Calculated properties

tetragonal scheelite bismuth vanadium tetraoxide, point defect Ag_V, 1 in 4
functional: hybrid DFT (HSE06)
remark: doubtful: it includes the strain energy of another functional's geometry
ΔE_sub: 12.66 eV

Mg3IrCu2 (space group P-3m1), point defect Ni_Cu (site 3 of 3), 1 in 12
functional: optB88-vdW
remark: doubtful: it includes the strain energy of another functional's geometry
ΔE_sub: -0.07 eV

AlICl6 (space group P21), Br substituting for I, 1 in 6
functional: DFT (r2SCAN)
remark: doubtful: it includes the strain energy of another functional's geometry
ΔE_sub: 1.18 eV

ScHfP2 (space group I4_1/amd), point defect Zr_Hf, 1 in 8
functional: hybrid DFT (HSE06)
ΔE_sub: -0.27 eV

Hf3Ti2Se8Te2, point defect Sb_Se (site 1 of 8) in a sheet, 1 in 16
functional: hybrid DFT (HSE06)
remark: doubtful: it includes the strain energy of another functional's geometry
ΔE_sub: 2.23 eV

AgInSn (space group F-43m), point defect Ga_In, 1 in 8
functional: DFT-PBEsol
ΔE_sub: 0.18 eV

Ag2CuAsS4 (space group I-4), point defect Pb_Ag (site 1 of 2), 1 in 8
functional: DFT-PBEsol
ΔE_sub: 0.45 eV

Y2Pd3ZnSi4 (space group P-4m2), point defect Ag_Pd (4-fold site), 1 in 12
functional: DFT-PBEsol
ΔE_sub: 1.38 eV